Simulation summary

* bcc W(110) with a flat, clean surface, primitive surface cell: DFT-r2SCAN (remark: not checked against measurements) fraction of electrons reflected into another band 0.04
* Al-terminated D022 Al3Ti(101) with a flat, clean surface, surface termination: first layer 0.87 Å above second layer ((Ti)), primitive in-plane cell: DFT-r2SCAN (remark: not checked against measurements) fraction of electrons reflected into another band 0.16
* P63/mmc Al3Ir(11-20) with a flat, clean surface, minimal surface repeat unit: DFT-r2SCAN (remark: not checked against measurements) fraction of electrons reflected into another band 0.07
* clean Si-terminated NiSi(100) surface (MnP-type structure), surface termination: first layer 0.73 Å above second layer ((Si)), primitive in-plane cell: DFT-r2SCAN (remark: not checked against measurements) fraction of electrons reflected into another band 0.25
* D022 Al3Ta(112) with a flat, clean surface, minimal surface repeat unit: DFT-r2SCAN (remark: not checked against measurements) fraction of electrons reflected into another band 0.15
* CaSi$_2$ (R-3m) (10-11) plane, Si-terminated, no roughness or adsorbates, surface termination: first layer 1.02 Å above second layer ((Si)), primitive in-plane cell: DFT-r2SCAN (remark: not checked against measurements) fraction of electrons reflected into another band 0.11
* Pd/Si-terminated Fe2P-type Pd2Si(10-10) with a flat, clean surface, minimal surface repeat unit: DFT-r2SCAN (remark: not checked against measurements) fraction of electrons reflected into another band 0.32
* fcc Ir(100)-(1×1)-H surface (one adatom per cell), minimal surface repeat unit: DFT-r2SCAN (remark: not checked against measurements; the layer's order was imposed; the layer has no moiré or disorder to scatter from) fraction of electrons reflected into another band 0.10
* Si-terminated C11b WSi2(001) with a flat, clean surface, cut with its top layer 1.29 Å above the next (W) layer, primitive surface cell: DFT-r2SCAN (remark: not checked against measurements) fraction of electrons reflected into another band 0.00
* hcp Ru(10-11) with a flat, clean surface, cut with its top layer 1.71 Å above the next, primitive surface cell: DFT-r2SCAN (remark: not checked against measurements) fraction of electrons reflected into another band 0.50
* Cu-terminated C2/m CuAl(001) with a flat, clean surface, cut with its top layer 1.33 Å above the next (Al/Cu) layer, primitive surface cell, cell with β = 125°: DFT-r2SCAN (remark: not checked against measurements) fraction of electrons reflected into another band 0.31
* L12 Al3Lu(111) with a flat, clean surface, minimal surface repeat unit: DFT-r2SCAN (remark: not checked against measurements) fraction of electrons reflected into another band 0.32